With rev-vdW-DF2, we obtain for ZrSSe (P3m1) an atomic volume of 23.8 Å³ per atom.
Calculations on ZrTi3O8 (Cm, #8) (+3% biaxial strain in the (010) plane) with DFT-PBEsol yield a unit-cell edge length a of 10.87 Å, a unit-cell edge length b of 3.745 Å, a cell parameter along the c axis of 7.878 Å, a volumetric mass density of 4.021 g cm⁻³, a mean distance to the closest neighbouring atom of 1.921 Å and a shortest bond length from Ti to its first coordination sphere of 1.860 Å.